First-principles data

the rubidium potassium uranium chloride RbKUCl6 (P-31c) was studied in r2SCAN+U, where its mean Bader charge (Rb) equals 0.90 e, its mean Bader charge (K) equals 0.88 e, its mean Bader charge (U) equals 2.45 e and its mean Bader charge (Cl) equals -0.70 e.

Within r2SCAN+U, the calcium chromium oxide CaCr4O8 (R-3m) is found to have a mean Bader charge (Ca) of 1.66 e, a mean Bader charge (Cr) of 1.94 e and a mean Bader charge (O) of -1.18 e.

the Sc-Rh-Pt compound Sc2RhPt (Fm-3m) was studied in DFT-r2SCAN, where its mean Bader charge (Sc) equals 1.63 e, its mean Bader charge (Rh) equals -1.38 e and its mean Bader charge (Pt) equals -1.89 e.

copper germanate (P21/c) was studied in DFT-r2SCAN, where its mean Bader charge (Cu) equals 1.23 e, its mean Bader charge (Ge) equals 2.50 e and its mean Bader charge (O) equals -1.25 e.